First-principles data

compound; space group; method; result
C7H17NO7S; P-1; r2SCAN+rVV10; "nitrogen electric field gradient (Vzz) 2.41 ×10²¹ V/m²; electric field gradient asymmetry η at the nitrogen nucleus 0.83; absolute value of eQV_zz/h at the nitrogen nucleus 1.19 MHz; maximum nitrogen nuclear quadrupole resonance (NQR) frequency 1.14 MHz; sulfur electric field gradient (Vzz) 2.28 ×10²¹ V/m²; electric field gradient asymmetry η at the sulfur nucleus 1"
Cr2RhIr intermetallic; Cmmm; r²SCAN; "chromium electric field gradient (Vzz) -1.64 ×10²¹ V/m²; electric field gradient asymmetry η at the chromium nucleus 0.48; absolute value of eQV_zz/h at the chromium nucleus 5.94 MHz; maximum chromium nuclear quadrupole resonance (NQR) frequency 3.08 MHz; rhodium electric field gradient (Vzz) 3.28 ×10²¹ V/m²; electric field gradient asymmetry η at the rhodium nucleus 0.95"
Ca2PaIr2 intermetallic; C2/c; r²SCAN; "calcium electric field gradient (Vzz) -3.27 ×10²¹ V/m²; electric field gradient asymmetry η at the calcium nucleus 0.53; absolute value of eQV_zz/h at the calcium nucleus 3.23 MHz; maximum calcium nuclear quadrupole resonance (NQR) frequency 0.671 MHz"
perovskite Sc3AlN; -; r²SCAN; "scandium electric field gradient (Vzz) -7.44 ×10²¹ V/m²; electric field gradient asymmetry η at the scandium nucleus 0.00; absolute value of eQV_zz/h at the scandium nucleus 39.6 MHz; maximum scandium nuclear quadrupole resonance (NQR) frequency 8.48 MHz; aluminum electric field gradient (Vzz) 0.00 ×10²¹ V/m²; nitrogen electric field gradient (Vzz) 0.00 ×10²¹ V/m²"
calcium palladium tin germanide (Ca2Pd4Sn3Ge); P-4m2; r²SCAN; "calcium electric field gradient (Vzz) 0.69 ×10²¹ V/m²; electric field gradient asymmetry η at the calcium nucleus 0.32; absolute value of eQV_zz/h at the calcium nucleus 0.678 MHz; maximum calcium nuclear quadrupole resonance (NQR) frequency 0.144 MHz; germanium electric field gradient (Vzz) -7.54 ×10²¹ V/m²; electric field gradient asymmetry η at the germanium nucleus 0.00"
potassium lithium thulium fluoride (KLiTmF5); P2_1/c; r²SCAN; "potassium electric field gradient (Vzz) -1.23 ×10²¹ V/m²; electric field gradient asymmetry η at the potassium nucleus 0.59; absolute value of eQV_zz/h at the potassium nucleus 1.79 MHz; maximum potassium nuclear quadrupole resonance (NQR) frequency 0.948 MHz; lithium electric field gradient (Vzz) 0.099 ×10²¹ V/m²; electric field gradient asymmetry η at the lithium nucleus 0.36"
SrCa2Ni intermetallic; Cmcm; r2SCAN+rVV10; "strontium electric field gradient (Vzz) 3.56 ×10²¹ V/m²; electric field gradient asymmetry η at the strontium nucleus 0.65; absolute value of eQV_zz/h at the strontium nucleus 26.3 MHz; maximum strontium nuclear quadrupole resonance (NQR) frequency 4.23 MHz; calcium electric field gradient (Vzz) 0.91 ×10²¹ V/m²; electric field gradient asymmetry η at the calcium nucleus 0.24"
BiPO4; I4_1/amd; r²SCAN; "oxygen electric field gradient (Vzz) 9.51 ×10²¹ V/m²; electric field gradient asymmetry η at the oxygen nucleus 0.37; absolute value of eQV_zz/h at the oxygen nucleus 5.89 MHz; maximum oxygen nuclear quadrupole resonance (NQR) frequency 1.72 MHz"
Mg2RhPd2Zn5 intermetallic; P4/mbm; r²SCAN; "magnesium electric field gradient (Vzz) -2.45 ×10²¹ V/m²; electric field gradient asymmetry η at the magnesium nucleus 0.79; absolute value of eQV_zz/h at the magnesium nucleus 11.8 MHz; maximum magnesium nuclear quadrupole resonance (NQR) frequency 3.23 MHz; rhodium electric field gradient (Vzz) 2.14 ×10²¹ V/m²; electric field gradient asymmetry η at the rhodium nucleus 0.00"
rubidium scandium hafnium telluride (Rb2Sc2HfTe6); C2/m; r2SCAN+rVV10; "rubidium electric field gradient (Vzz) -4.02 ×10²¹ V/m²; electric field gradient asymmetry η at the rubidium nucleus 0.04; absolute value of eQV_zz/h at the rubidium nucleus 13.0 MHz; maximum rubidium nuclear quadrupole resonance (NQR) frequency 6.48 MHz; scandium electric field gradient (Vzz) -0.68 ×10²¹ V/m²; electric field gradient asymmetry η at the scandium nucleus 0.13"
Hf2Pt9Ga intermetallic; P4/mmm; r²SCAN; "gallium electric field gradient (Vzz) 0.28 ×10²¹ V/m²; electric field gradient asymmetry η at the gallium nucleus 0.00; absolute value of eQV_zz/h at the gallium nucleus 1.17 MHz; maximum gallium nuclear quadrupole resonance (NQR) frequency 0.587 MHz"
Y8PtTe4Se3; R-3m; r2SCAN+rVV10; "selenium electric field gradient (Vzz) 3.29 ×10²¹ V/m²; electric field gradient asymmetry η at the selenium nucleus 0.55"
Cs2Cr(NO3)5; P3221; r2SCAN+U; "chromium electric field gradient (Vzz) 3.15 ×10²¹ V/m²; electric field gradient asymmetry η at the chromium nucleus 0.27; absolute value of eQV_zz/h at the chromium nucleus 11.4 MHz; maximum chromium nuclear quadrupole resonance (NQR) frequency 5.78 MHz"
zinc antimonide (Zn2Sb); C2/m; r²SCAN; "antimony electric field gradient (Vzz) 16.7 ×10²¹ V/m²; electric field gradient asymmetry η at the antimony nucleus 0.79; absolute value of eQV_zz/h at the antimony nucleus 220 MHz; maximum antimony nuclear quadrupole resonance (NQR) frequency 60.1 MHz"
C30H30ClNO6S; P1; r2SCAN+rVV10; "nitrogen electric field gradient (Vzz) -10.6 ×10²¹ V/m²; electric field gradient asymmetry η at the nitrogen nucleus 0.15; absolute value of eQV_zz/h at the nitrogen nucleus 5.25 MHz; maximum nitrogen nuclear quadrupole resonance (NQR) frequency 4.14 MHz; sulfur electric field gradient (Vzz) 4.34 ×10²¹ V/m²; electric field gradient asymmetry η at the sulfur nucleus 0.01"
magnesium hafnium selenide (MgHfSe3); Cmc2_1; r2SCAN+rVV10; "magnesium electric field gradient (Vzz) 0.58 ×10²¹ V/m²; electric field gradient asymmetry η at the magnesium nucleus 0.27; absolute value of eQV_zz/h at the magnesium nucleus 2.78 MHz; maximum magnesium nuclear quadrupole resonance (NQR) frequency 0.823 MHz; hafnium electric field gradient (Vzz) 5.87 ×10²¹ V/m²; electric field gradient asymmetry η at the hafnium nucleus 0.07"
sodium silver chloride (NaAg3Cl6); Cmmm; r2SCAN+rVV10; "sodium electric field gradient (Vzz) 0.72 ×10²¹ V/m²; electric field gradient asymmetry η at the sodium nucleus 0.68; absolute value of eQV_zz/h at the sodium nucleus 1.82 MHz; maximum sodium nuclear quadrupole resonance (NQR) frequency 0.978 MHz"
K3Y2SbTe6; C2/m; r2SCAN+rVV10; "yttrium electric field gradient (Vzz) 0.80 ×10²¹ V/m²; electric field gradient asymmetry η at the yttrium nucleus 0.02; antimony electric field gradient (Vzz) -3.10 ×10²¹ V/m²; electric field gradient asymmetry η at the antimony nucleus 0.01; absolute value of eQV_zz/h at the antimony nucleus 40.7 MHz; maximum antimony nuclear quadrupole resonance (NQR) frequency 12.2 MHz"
gold indium sulfide (AuInS2); Pccm; r2SCAN+rVV10; "indium electric field gradient (Vzz) -7.24 ×10²¹ V/m²; electric field gradient asymmetry η at the indium nucleus 0.67; absolute value of eQV_zz/h at the indium nucleus 135 MHz; maximum indium nuclear quadrupole resonance (NQR) frequency 21.7 MHz; sulfur electric field gradient (Vzz) -4.30 ×10²¹ V/m²; electric field gradient asymmetry η at the sulfur nucleus 0.29"
rubidium magnesium zirconium selenide (Rb2MgZr2Se6); C2/m; r2SCAN+rVV10; "rubidium electric field gradient (Vzz) -5.90 ×10²¹ V/m²; electric field gradient asymmetry η at the rubidium nucleus 0.05; absolute value of eQV_zz/h at the rubidium nucleus 19.0 MHz; maximum rubidium nuclear quadrupole resonance (NQR) frequency 9.52 MHz; magnesium electric field gradient (Vzz) -0.153 ×10²¹ V/m²; electric field gradient asymmetry η at the magnesium nucleus 0.32"
Cu2ZnIn2S5; Cm; r²SCAN; "zinc electric field gradient (Vzz) 2.61 ×10²¹ V/m²; electric field gradient asymmetry η at the zinc nucleus 0.95; absolute value of eQV_zz/h at the zinc nucleus 7.69 MHz; maximum zinc nuclear quadrupole resonance (NQR) frequency 2.05 MHz"
Sc2Mg2CuAu2Zn; P-4m2; r²SCAN; "scandium electric field gradient (Vzz) -0.13 ×10²¹ V/m²; electric field gradient asymmetry η at the scandium nucleus 0.30; absolute value of eQV_zz/h at the scandium nucleus 0.684 MHz; maximum scandium nuclear quadrupole resonance (NQR) frequency 0.145 MHz; magnesium electric field gradient (Vzz) -0.09 ×10²¹ V/m²; electric field gradient asymmetry η at the magnesium nucleus 0.79"
K2PaI2Br4; C2/m; r2SCAN+rVV10; "potassium electric field gradient (Vzz) -0.28 ×10²¹ V/m²; electric field gradient asymmetry η at the potassium nucleus 0.47; absolute value of eQV_zz/h at the potassium nucleus 0.410 MHz; maximum potassium nuclear quadrupole resonance (NQR) frequency 0.212 MHz; iodine electric field gradient (Vzz) 8.43 ×10²¹ V/m²; electric field gradient asymmetry η at the iodine nucleus 0.10"
manganese cobalt germanide (Mn6Co5Ge); Cmmm; r²SCAN; "germanium electric field gradient (Vzz) 0.56 ×10²¹ V/m²; electric field gradient asymmetry η at the germanium nucleus 0.81; absolute value of eQV_zz/h at the germanium nucleus 2.65 MHz; maximum germanium nuclear quadrupole resonance (NQR) frequency 0.418 MHz"
Hf4BN3; Pm-3m; r²SCAN; "boron electric field gradient (Vzz) 0.00 ×10²¹ V/m²; nitrogen electric field gradient (Vzz) 0.79 ×10²¹ V/m²; electric field gradient asymmetry η at the nitrogen nucleus 0.00; absolute value of eQV_zz/h at the nitrogen nucleus 0.391 MHz; maximum nitrogen nuclear quadrupole resonance (NQR) frequency 0.293 MHz"
calcium zinc phosphide (Ca2ZnP2); Cmc2_1; r²SCAN; "zinc electric field gradient (Vzz) -3.15 ×10²¹ V/m²; electric field gradient asymmetry η at the zinc nucleus 0.94; absolute value of eQV_zz/h at the zinc nucleus 9.31 MHz; maximum zinc nuclear quadrupole resonance (NQR) frequency 2.49 MHz"
lithium bismuth bromide (LiBiBr4); C2/m; r2SCAN+rVV10; "lithium electric field gradient (Vzz) 0.067 ×10²¹ V/m²; electric field gradient asymmetry η at the lithium nucleus 0.35; absolute value of eQV_zz/h at the lithium nucleus 0.065 MHz; maximum lithium nuclear quadrupole resonance (NQR) frequency 0.033 MHz; bismuth electric field gradient (Vzz) -27.3 ×10²¹ V/m²; electric field gradient asymmetry η at the bismuth nucleus 0.15"
La4Ag2GaAl; R-3m; r²SCAN; "silver electric field gradient (Vzz) 0.38 ×10²¹ V/m²; electric field gradient asymmetry η at the silver nucleus 0.00; gallium electric field gradient (Vzz) 0.45 ×10²¹ V/m²; electric field gradient asymmetry η at the gallium nucleus 0.00; absolute value of eQV_zz/h at the gallium nucleus 1.84 MHz; maximum gallium nuclear quadrupole resonance (NQR) frequency 0.922 MHz"
strontium cobalt silicide (SrCo2Si); R-3m; r²SCAN; "strontium electric field gradient (Vzz) -11.1 ×10²¹ V/m²; electric field gradient asymmetry η at the strontium nucleus 0.00; absolute value of eQV_zz/h at the strontium nucleus 81.8 MHz; maximum strontium nuclear quadrupole resonance (NQR) frequency 13.6 MHz; cobalt electric field gradient (Vzz) 4.40 ×10²¹ V/m²; electric field gradient asymmetry η at the cobalt nucleus 0.00"
CsClF4; I4/mcm; r²SCAN; "cesium electric field gradient (Vzz) 0.83 ×10²¹ V/m²; electric field gradient asymmetry η at the cesium nucleus 0.00; absolute value of eQV_zz/h at the cesium nucleus 0.069 MHz; maximum cesium nuclear quadrupole resonance (NQR) frequency 0.015 MHz; chlorine electric field gradient (Vzz) -75.6 ×10²¹ V/m²; electric field gradient asymmetry η at the chlorine nucleus 0.00"
Sc6SnP2S3; C2/m; r²SCAN; "tin electric field gradient (Vzz) 10.8 ×10²¹ V/m²; electric field gradient asymmetry η at the tin nucleus 0.34; phosphorus electric field gradient (Vzz) 0.35 ×10²¹ V/m²; electric field gradient asymmetry η at the phosphorus nucleus 0.26"
PbLuCuSeS2; Cmcm; r²SCAN; "lead electric field gradient (Vzz) 12.9 ×10²¹ V/m²; electric field gradient asymmetry η at the lead nucleus 0.18; lutetium electric field gradient (Vzz) 5.01 ×10²¹ V/m²; electric field gradient asymmetry η at the lutetium nucleus 0.88; absolute value of eQV_zz/h at the lutetium nucleus 423 MHz; maximum lutetium nuclear quadrupole resonance (NQR) frequency 83.2 MHz"